1. monoclinic zirconia, under uniaxial strain of -3% in the [001] direction: r²SCAN (remark: doubtful) hole mass (harmonic mean over directions) 2.197 m_e
2. TiW3S6Se2 [R-3m]: r²SCAN refractive index at 589 nm 1.868, refractive index at 193 nm 1.964
3. Rb3VTe4 [I-43m]: r²SCAN volume 42.3 Å³ per atom
4. In5Al2As3Sb4 [R3m, no. 160]: PET-OMAD-S (machine-learned potential) shear modulus (Hill average) 21.97 GPa, Young's modulus (Hill average) 57.09 GPa, elastic constant C11 81.98 GPa, elastic constant C12 31.50 GPa, elastic constant C13 28.28 GPa, elastic constant C33 86.82 GPa
5. gadolinium vanadate [I4_1/amd, no. 141], under uniaxial strain of -2.4% in the [001] direction: HSEsol largest spin moment on one atom 6.850 μB
6. PdAu6Al [I4/mmm]: r2SCAN+D3(BJ)-ATM volume 16.6 Å³ per atom
7. Zr3Pt [Cmcm]: HSE06 volume 21.3 Å³ per atom
8. Hf2SnS2Se4 [P3m1, no. 156], at a pressure of 1 GPa: OFR2 mean electron mass 0.44 electron masses
9. HfWCSi [R3m, no. 160], at a pressure of 10 GPa: LDA (remark: doubtful: the average over energy may be far from the value at the Fermi level itself, and can even change the other way) density of states within about 0.2 eV of the Fermi level 0.322 states/eV per atom
10. TaTiSi [P-62m, no. 189]: r²SCAN density 9.072 g/cm³, mean distance to the nearest neighbour 2.570 Å, lattice constant a 6.773 Å, lattice constant c 3.551 Å, mean distance from the Ti site to its 4 nearest neighbours 2.520 Å
11. Mg4Pd6SnPb [C2/m, no. 12]: HSE06 energy of formation -0.79 eV per atom
12. ZrRu6Si5 [Cmmm]: HSE06 density of states within about 0.4 eV of the Fermi level 0.120 states/eV per atom
13. copper(II) sulfide [F-43m, no. 216]: TM calculated band gap 0.00 eV
14. VP2O6F2 [P-3]: r2SCAN+D3(BJ) density 3.004 g/cm³, mean distance to the nearest neighbour 1.551 Å, lattice constant a 4.979 Å, lattice constant c 6.357 Å, mean distance from the V site to its 6 nearest neighbours 1.906 Å
15. LaZn3Al [I4mm]: HSE06 calculated band gap 0.00 eV
16. gold(I) cyanide [P6mm, no. 183]: HSE06+D3 volume 18.5 Å³ per atom